PBE0 run on Ruddlesden-Popper Ba2ZrO4 (I4/mmm), under +6.75% shear between [110] and [001] finished: computed minimum direct band gap = 5.455 eV